Simulation summary

[PW91] H2MnO2, two-dimensional (2D) nanosheet, under an in-plane biaxial strain of +1%: net magnetic moment μ = 1.00 μ_B/atom
[DFT (LDA)] hexagonal tungsten titanium rhenium sulfide (WTi2ReS8) in P-6m2, #187: net magnetic moment μ = 0.00 μ_B/atom
[DFT-r2SCAN] hexagonal Sc2Mn2N3Cl3 in P-6m2, #187: net magnetic moment μ = 0.70 μ_B/atom
[PW91] FePtPdNi in Pmmm: net magnetic moment μ = 1.19 μ_B/atom
[DFT (LDA)] cubic vanadium(II) oxide, +3% biaxial (110) strain at constant perpendicular cell length: net magnetic moment μ = 0.00 μ_B/atom
[DFT-PBEsol] Fe2BiAsO6 in R3, spins alternating (10-11) planes: net magnetic moment μ = 0.00 μ_B/atom
[DFT-PBEsol] Co2HfPt2 in I4/mmm: net magnetic moment μ = 0.63 μ_B/atom
[DFT-PBEsol] hexagonal lanthanum manganese silicide (LaMn3Si2) in P6/mmm, #191, constrained to the LaOs3Si2 lattice: net magnetic moment μ = 1.05 μ_B/atom
[DFT-r2SCAN] tetragonal rubidium cadmium nickel fluoride (Rb3CdNi2F9) in P4/mmm, #123: net magnetic moment μ = 0.00 μ_B/atom
[BLYP] rhombohedral bismuth iron aluminum sulfide (Bi2FeAlS6) in R3, #146: net magnetic moment μ = 0.50 μ_B/atom
[DFT-PBE] cubic cesium molybdenum sodium fluoride (Cs2MoNaF6) in Fm-3m, #225: net magnetic moment μ = 0.30 μ_B/atom
[PBE+U] orthorhombic europium cadmium selenide (Eu2CdSe3) in Pnma, #62: net magnetic moment μ = 2.33 μ_B/atom
[DFT-HSE06] HfTi2VO8 in Pmmm, +1.8% shear strain between [010] and [001]: net magnetic moment μ = 0.08 μ_B/atom
[DFT-PBEsol] hexagonal Co6TiSiGe5 in P6mm, #183, pressurized to 10 GPa: net magnetic moment μ = 0.03 μ_B/atom
[PBE+D3(BJ)] trigonal ordered ReSe1.5Te0.5 in P3m1, #156: net magnetic moment μ = 0.05 μ_B/atom
[DFT-PBE] hexagonal niobium vanadium ruthenium boride (NbV6Ru6B8) in P6/m, #175: net magnetic moment μ = 0.00 μ_B/atom
[DFT-PBEsol] cubic intermetallic PtMn3 in Pm-3m, #221, constrained to the PtNi3 lattice: net magnetic moment μ = 0.44 μ_B/atom
[r2SCAN+rVV10] orthorhombic intermetallic Mn3AuZn2 in Cmmm, #65, uniaxial [001] strain of +1.6%: net magnetic moment μ = 1.87 μ_B/atom
[DFT (LDA)] monoclinic titanium vanadium oxide (TiVO4) in P2_1/c, #14, under biaxial strain of +1.5% in the (001) plane: net magnetic moment μ = 0.16 μ_B/atom
[DFT-r2SCAN] orthorhombic barium yttrium cobalt oxide (Ba4Y2Co6O13) in Fmmm, #69: net magnetic moment μ = 0.00 μ_B/atom
[DFT-r2SCAN] tetragonal CaMnAsBi in I-4m2, #119, constrained to the BaMnAsBi lattice: net magnetic moment μ = 0.00 μ_B/atom
[WC] manganese(II) chromate, two-dimensional (2D) nanosheet, constrained to the FeCrO4 lattice (remark: doubtful): net magnetic moment μ = 0.83 μ_B/atom
[revPBE] VAlO3 in R32, +1% uniaxial strain along [11-20]: net magnetic moment μ = 0.40 μ_B/atom
[revPBE] rhombohedral strontium titanium oxide (SrTi3O6) in R32, #155: net magnetic moment μ = 0.19 μ_B/atom